Formula, Symmetry, Case, Functional, Remark, Result
NiFe3 (0001), R-3m, 6.5 Å thick, DFT-LDA, -, average DOS within approximately ±0.2 eV of the Fermi level 1.209 states/eV per atom; degree of spin polarisation around EF -55.54 %; maximum atom-resolved spin moment 2.815 Bohr magnetons
ZnSnMg2O4, Pmm2, "point defect Al_Zn, 1 of 4 replaced", mBEEF, doubtful, total magnetic moment per cell 0.250 Bohr magnetons; maximum atom-resolved spin moment 0.023 Bohr magnetons
SnRhSr (100), P4/nmm, 6.7 Å thick, r2SCAN+SOC, -, average DOS within approximately ±0.2 eV of the Fermi level 0.555 states/eV per atom
L12 Cu3Au, Pm-3m, "point defect Sc_Cu, 1 of 24 replaced", DFT (PBEsol), -, average DOS within approximately ±0.4 eV of the Fermi level 0.312 states/eV per atom